DFT results

Within r2SCAN, AlGeO4Rb [#33] is found to have a volume per atom of 16.2 A^3/atom.
ordered Mg0.5Zn0.5O [#141] was studied in r2SCAN, where its volume per atom equals 9.5 A^3/atom.
Within a search for surface states (r2SCAN), BaGeO5Si [#19] is found to have a calculated total in-gap energy width of surface states of 0.07 eV, a calculated energy by which filled surface states extend into the bandgap of 0.03 eV and a calculated energy depth to which empty surface states extend into the bandgap of 0.03 eV.
Co4Fe5Si [#65] was studied in r2SCAN, where its volume per atom equals 11.3 A^3/atom.
Within r2SCAN+rVV10, a neutral Cu vacancy in Cu3AsTe4 [I-42m] is found to have a vacancy-induced change in total magnetic moment of 0.00 μB.
Within r2SCAN, Ba7O21Ta6 [#186] is found to have a formation energy of -3.25 eV atom⁻¹.
Ca5O24Re6 [#5] was studied in r2SCAN, where its volume per atom equals 13.6 A^3/atom.
BNiPr [#129] was studied in r2SCAN, where its formation energy equals -0.38 eV atom⁻¹.
Within r2SCAN+rVV10, HfK2O8P2 [#147] is found to have a net magnetic moment μ of 0.00 μB/atom.
Within HSE06, MoO5Zr [#15] is found to have a calculated direct gap Eg^dir of 3.62 eV.
Within r2SCAN, CoSc2Si2 [#12] is found to have a formation energy of -0.82 eV atom⁻¹.
TiNbN2 [I41/amd] was studied in r2SCAN, where its net magnetic moment μ equals 0.00 μB/atom.
AlCsGd2O10Ta2 [#14] was studied in r2SCAN+rVV10, where its largest atomic magnetic moment equals 6.86 μB, its volume magnetization μ0M equals 0.00 T and its magnetic energy difference ΔE = E_other − EFM (lowest-energy other order) equals -2 meV per magnetic atom.
Within r2SCANh, O13Si4V2 [#5] is found to have a volume per atom of 14.7 A^3/atom.
Within r2SCAN, Bi2Cd3I12 [#162] is found to have a B0 of 10 GPa.
Within r2SCAN, Hf4SeSi5 [#63] is found to have a formation energy of -0.84 eV atom⁻¹.
Within r2SCAN+rVV10, AcLaO2S [#156] is found to have a net magnetic moment μ of 0.00 μB/atom.
Within r2SCAN, the (001) surface of Sr4Ru7P8 [P42/mmc] is found to have an E_surf of 0.84 J m-2.
Within HSE06, GaPSZn [#31] is found to have a calculated band-gap energy of 2.85 eV.
HgTiTeO6 [P312] was studied in r2SCAN, where its B0 equals 122 GPa.
Within r2SCAN, the (110) surface of ScAg3Hg2 [C2/m] (remark: perhaps lowered by a distortion) is found to have an E_surf of 1.00 J m-2.
ClF3GeSn [#198] was studied in r2SCAN+rVV10, where its energy gain upon hole self-trapping equals 1.14 eV and its position of the hole polaron level relative to the valence band edge equals 2.65 eV.
A Sb substitutional on Te in β-O2Te [#61] was studied in r2SCAN+rVV10, against HSE06's band edges (remark: relaxed again to a volume 8% smaller than its try's), where its position of the defect's donor level below E_CBM equals 2.21 eV, its depth of the impurity acceptor level above the top of the valence band equals 1.22 eV and its energy separation between the deepest defect level and the nearest band edge equals 1.22 eV.
Within r2SCAN+rVV10, BeB2 [P6/mmm] is found to have a volumetric mass density of 2.38 g cm⁻³, an atomization energy per atom of 5.35 eV atom⁻¹ and a density of states at the Fermi energy of 0.153 per eV per atom. In the lab, BeB2 (hexagonal, P6/mmm) shows a density of 2.42 g/cm³ (theoretical density).